HfSTe, 2D sheet, +2% equibiaxial in-plane strain by MS2 (remark: doubtful) → E_vac − E_VBM 4.87 eV
ordered GeTe₀.₅Se₀.₅, 2D sheet, +2% uniaxial strain along the shortest lattice vector by DFT-PBE → E_vac − E_VBM 4.52 eV
WSSe, 2D sheet, -0.5% equibiaxial in-plane strain by DFT-PBE → E_vac − E_VBM 5.34 eV
BiSbSe₃, 2D sheet by HSE06@PBE (remark: doubtful) → E_vac − E_VBM 5.94 eV
GeTe, 2D sheet by DFT-PBEsol → E_vac − E_VBM 4.09 eV
BiAsN2F2, sheet by PBE+D3 → E_vac − E_VBM 5.94 eV
Zr2SSe3, sheet by hybrid DFT (HSE06) → E_vac − E_VBM 6.10 eV
PbSnO₂, 2D sheet, +1.5% uniaxial strain along the shortest lattice vector by hybrid DFT (HSE06) (remark: doubtful) → E_vac − E_VBM 6.33 eV
GeS, 2D sheet, +1.2% equibiaxial in-plane strain by HSE06@PBE → E_vac − E_VBM 5.01 eV
WSe₂, 2D sheet by rev-vdW-DF2 → E_vac − E_VBM 5.22 eV
GeSb₂Te₄, 2D sheet, +0.75% equibiaxial in-plane strain by HSE06@PBE (remark: doubtful) → E_vac − E_VBM 5.23 eV
InSe, 2D sheet, +0.5% equibiaxial in-plane strain by r2SCAN+D4 → E_vac − E_VBM 6.20 eV
H₂ZnO₂, 2D sheet, +1% equibiaxial in-plane strain by PBE+D3 → E_vac − E_VBM 4.15 eV
BiCl3, sheet, -2.4% biaxial strain in its plane by HSE06@PBE → E_vac − E_VBM 8.28 eV
InTe, 2D sheet by RPBE → E_vac − E_VBM 5.33 eV
AgBP₂S₆, 2D sheet, -1.5% equibiaxial in-plane strain by PBEsol+D3 (remark: doubtful: it relaxed to a cell whose proportions differ from the given one's by over 8%) → E_vac − E_VBM 5.30 eV